transition-state theory on r²SCAN+rVV10 gives the reaction O-H* + ZrCl4 → O-ZrCl3* + HCl at a full inhibitor layer of (dimethylamino)trimethylsilane (bound by SiMe3(NMe2) + H* → SiC3H9* + C2H7N; 2.8 per nm²), less one molecule per cell, on a-SiO2 with a surface OH coverage of 4.1 per nm² (at a gas pressure of 10 Pa, in a 1.45 nm² simulation cell) (remark: not checked against measurements; one patch of a glass that a learned potential made; the slab has a lower form; with estimated vibrations) a log10 of the net rate per site in s⁻¹ at 150 °C, ignoring competing reactions of 2.8, a log10 of the net rate per site in s⁻¹ at 250 °C, ignoring competing reactions of 2.3 and a log10 of the net rate per site in s⁻¹ at 350 °C, ignoring competing reactions of 1.9.